First-principles data

With r²SCAN, we obtain for an O atom (bonded to 1 In, 1 Ga and 2 Zn; 3.35 Å from the defect) at interstitial H (charge +1; as a hydroxyl; nearest metals Ga at 2.4 Å, Zn at 2.6 Å, Ga at 2.6 Å, Ga at 3.1 Å and Zn at 3.1 Å) in InGaZnO4 (amorphous) (remark: such values missed their lab check; a learned potential made the glass) a ¹⁷O QCC (C_Q) of 2.98 MHz and an EFG tensor asymmetry of 0.06.

Calculations on the reaction O-H* + Ti(NMe2)4 → O-Ti(NMe2)3* + HNMe2 (Ti(NMe2)4 = tetrakis(dimethylamido)titanium) at a full inhibitor layer of acetic acid (bound by AcOH + OH* → C2H3O2* + H2O; 3.4 per nm²) on amorphous SiO2 with 4.1 OH per nm² (1.45 nm² cell, gas at 10 Pa) with transition-state theory on HSE06-D3(BJ)//r2SCAN+rVV10 (remark: not checked against measurements; from a constrained structure, not a true saddle; one patch of a glass that a learned potential made; the slab has a lower form; with estimated vibrations) yield a log10(k/s⁻¹) from the adsorbed state at 250 °C of -2.1.